Simulation summary

In the lab, LiCoO2 (R-3m) shows a density of 5.05 g/cm³ (layered rhombohedral). Within DFT-r2SCAN, O3-LiCoO2 is found to have a calculated density of 5.12 g cm⁻³, a decomposition energy ΔEd (compound minus competing phases) of -56 meV atom⁻¹ and a cohesive energy of 4.75 eV/atom.

Zn3SbI3 (R3m) was studied in r2SCAN+D4, where its total magnetic moment per atom equals 0.00 Bohr magnetons per atom.

Within DFT-r2SCAN, ZnSnF6 (R-3) is found to have a formation energy of -2.69 eV/atom.

Within HSE06 with charged-cell correction, Al-doped 4H-SiC (N_Al = 10^19.2 cm⁻³, T_growth = 1525 °C, anion share = 0.8) is found to have an acceptor ionisation energy of 0.213 eV.

the F–Si–(μ-O)–Si(NH)–Br dimer configuration with −1% applied strain was studied in VASP (PBE, half hole), where its O 1s XPS peak shift equals -0.75 eV and its Si 2p XPS shift of the left-hand atom equals 1.96 eV.

URh2Zn2 (I4/mmm) was studied in DFT-r2SCAN (remark: the magnetic order is undecided), where its maximum on-site magnetic moment equals 1.98 μB, its magnetization equals 0.00 T, its abs(P(EF)) equals 0.0 % and its ferromagnetic stabilization energy relative to the lowest competing magnetic order equals -3.5 meV per magnetic atom.

The (111) surface of double perovskite LiBa2ReO6 (Fm-3m) was studied in band alignment in G0W0 (on r2SCAN's bands), where its G0W0 ionization potential of the most stable surface equals 5.69 eV and its G0W0 electron affinity equals 2.04 eV.

Interstitial H in CsSnI3 (Cmcm) was studied in r2SCAN+rVV10, against HSE06's band edges, where its depth of the donor charge transition level from the CBM equals 1.29 eV, its Hi acceptor level above the VBM equals 0.82 eV and its min(ET − EV, EC − ET) for the deepest defect level equals 0.82 eV.

Within DFT-PBE, LaRh3B2 (P6/mmm) is found to have a calculated density of 9.41 g cm⁻³, a cohesive energy of 6.32 eV/atom and a density of states at the Fermi level of 0.52 per eV per atom.

Within DFT-r2SCAN, ScAu2Sn (Fm-3m) is found to have a formation energy of -0.57 eV/atom.

In the lab, MgAlBO4 (Pnma) shows a density of 3.48 g/cm³ (sinhalite, single crystal, natural gem, some iron). sinhalite (MgAlBO4) was studied in DFT-r2SCAN, where its calculated density equals 3.60 g cm⁻³ and its cohesive energy equals 6.25 eV/atom.

InSbO4 (011) (P21/c) was studied in HSE06, with the vacuum from r2SCAN+rVV10, where its IP_HSE06 equals 8.99 eV and its depth of the HSE06 conduction band minimum below the vacuum level equals 6.18 eV.

Within r2SCAN+D4, ThOS (P4/nmm) is found to have a formation energy of -3.41 eV/atom.

Ba12Ni7 (R-3m) was studied in DFT-r2SCAN, where its calculated density equals 4.16 g cm⁻³, its cohesive energy equals 2.84 eV/atom and its density of states at the Fermi level equals 0.86 per eV per atom.

the TiN-gated AlN/GaN heterojunction at −2.2% strain with ten AlN monolayers and In in atomic layer 2 of the channel was studied in our DFT code (LDA) (remark: planes in order from the GaN), where its 2DEG density equals 19.4 10¹²/cm², its smallest buckling amplitude among the nitride planes equals 0.58 angstrom, its two-dimensional electron gas (2DEG) depth equals 3.48 angstrom and its intersubband spacing equals 1.08 eV.

the Br–Si2–CH₃ slab at +1% strain with electron doping of 1.9×10¹³ cm⁻² was studied in our DFT code (LDA, rigid bands), where its ΔEg (Stark) equals 25 meV and its capacitive effective thickness equals 1.42 nm.

Within HSE06+D3, Sb2Te5O16F8 (P21/c) is found to have an average volume per atom of 12.1 A^3/atom.

Within r2SCAN+U, LiFeSnO4 (Imma) is found to have a maximum on-site magnetic moment of 4.03 μB, a magnetization of 0.00 T and a ferromagnetic stabilization energy relative to the lowest competing magnetic order of -8 meV per magnetic atom.

Within DFT-r2SCAN, Mg3Cu4In2 (R-3m) is found to have a formation energy of -0.08 eV/atom.

Within DFT-r2SCAN, the (010) surface of Ca2DySi3 (Cmcm) is found to have a work function of 1.90 eV.

Within DFT-r2SCAN, BaScSn (I4/mmm) is found to have a total magnetic moment per atom of 0.00 Bohr magnetons per atom.

Within DFT-r2SCAN, Tm3Ni2In4 (P-3m1) is found to have a calculated density of 9.37 g cm⁻³, a decomposition energy ΔEd (compound minus competing phases) of 94 meV atom⁻¹ and a density of states at the Fermi level of 0.29 per eV per atom.

Within DFT-r2SCAN, W3Si4 (I4/mmm) is found to have a formation energy of -0.26 eV/atom.

Ge_(1−x)Si_x (x = 15%) doped with 10^19.85 cm⁻³ Ga and grown at 900 °C was studied in HSE (25% exact exchange in Si, 33% in Ge), where its acceptor ionisation energy equals 0.0161 eV.